r2SCAN run on SnIn2Rh2 in P-3m1, #164 finished: electronic density of states near the Fermi level (within about 0.2 eV) = 0.411 states/eV per atom
r2SCAN run on AlAg5(10-10) slab in P-62m, #189, 12.8 Å thin film (remark: doubtful) finished: electronic density of states near the Fermi level (within about 0.2 eV) = 0.349 states/eV per atom
LDA run on Pt2TaSSe5 in Cm, #8, free-standing 2D crystal, 1-layer finished: electronic density of states near the Fermi level (within about 0.2 eV) = 0.451 states/eV per atom
HSE06 run on Pd4Au3 in Immm, (001) surface, 9.9 Å film finished: electronic density of states near the Fermi level (within about 0.2 eV) = 0.452 states/eV per atom
HSE06 run on Mg3PdAu in Cmcm, (110) surface, 9.0 Å film (remark: doubtful) finished: electronic density of states near the Fermi level (within about 0.2 eV) = 0.275 states/eV per atom
PBEsol run on Al2Au3(100) slab in Pnma, #62, 17.9 Å thin film finished: electronic density of states near the Fermi level (within about 0.2 eV) = 0.328 states/eV per atom
HSE06 run on CuRh3Ti2, (10-10)-oriented slab, around 7 Å thick, {211} surface in the parent cubic setting, substitutional Ag on the outermost Cu sites finished: electronic density of states near the Fermi level (within about 0.2 eV) = 0.544 states/eV per atom
vdW-DF-cx run on InAuCo(11-20) slab in P3m1, #156, 4.4 Å thin film finished: electronic density of states near the Fermi level (within about 0.2 eV) = 0.978 states/eV per atom, spin polarisation of the electronic states near the Fermi level = -66.45 %, highest spin magnetic moment among all atomic sites = 1.630 Bohr magnetons
PBEsol run on MgY2S3 in I4/mmm, (001) surface, 8.2 Å film finished: electronic density of states near the Fermi level (within about 0.2 eV) = 0.504 states/eV per atom
r²SCAN+rVV10 run on VB3 in C2/m finished: electronic density of states near the Fermi level (within about 0.2 eV) = 0.178 states/eV per atom
HSE06 run on Pd2Ti in I4/mmm, #139 finished: electronic density of states near the Fermi level (within about 0.2 eV) = 0.478 states/eV per atom, mean carrier speed at the Fermi energy = 4.101 10⁵ m/s
r2SCAN run on Ga5Au2(001) slab in C2/c, #15, 12.3 Å thin film finished: electronic density of states near the Fermi level (within about 0.2 eV) = 0.318 states/eV per atom